| formula | system | theory | remark | s-orbital spin population in the atom's PAW sphere [electrons] | l = 1 projected spin population in the atom's PAW augmentation sphere [electrons] |
|---|---|---|---|---|---|
| low-density a-InGaZnO<sub>4</sub> model with ρ = 5.53 g·cm⁻³ | O atom (neighbours Ga at 1.90 Å (which has 4 O), Zn at 2.09 Å (4 O), In at 2.14 Å (4 O), In at 2.58 Å (6 O); 4.12 Å from the defect) at an O vacancy holding one H (charge 0; as H on metal; the missing O was bonded to 1 In, 1 Ga and 1 Zn; nearest metals Zn at 1.8 Å, In at 2.4 Å, Ga at 2.8 Å, In at 3.2 Å and Zn at 3.4 Å) | DFT-r2SCAN | a learned potential made the glass; it may ionize in a larger cell; this form is never the stable one in HSE06 | 0.008 | 0.043 |